First-principles data

B_Si in TiSi2 (Cmcm) (the 4c Si site whose nearest neighbor is Si at 2.38 Å) was studied in RPBE (remark: not checked against measurements), where its ΔEf relative to the most stable B site (Ti-rich limit set by E_f = 0 for a native defect) equals 0.00 eV, its ΔEf relative to the most stable B site (Si-rich limit set by E_f = 0 for a native defect) equals 0.00 eV and its formation energy relative to the most stable B site, at the midpoint of the chemical potential range equals 0.00 eV.